[DFT (LDA)] SnS2 in Fd-3m: theoretical band gap = 0.99 eV; vs measured: SnS2 (hexagonal, P-3m1): band gap 2.3 eV
[DFT-PBE] W2CSi in P-6m2: theoretical band gap = 0.00 eV